Calculated properties

crystal & space group & system & method & remark & result \\
\hline
NbMo3S2Se6 & P-6m2 & I substituting for Se (site 3 of 3), 1 in 18 & rVV10 & - & energy of substitution 1.21 eV \\
(100) CaLa2Ru surface & C2/m, No. 12 & d_slab = 12.6 Å & r2SCAN meta-GGA & - & calculated electronic band gap 0.00 eV \\
Zr4C2NO & R-3m & neutral O vacancy, 32-atom cell & DFT-LDA & - & N(E) within ~0.4 eV of EF 0.315 states/eV per atom \\
Ag15In4Bi & P4/mmm, No. 123 & neutral vacancy on the indium sublattice (site 1 of 2), 40-atom cell, chemical potentials of the pure elements & DFT (PBEsol) & doubtful & defect formation enthalpy ΔHf 1.08 eV \\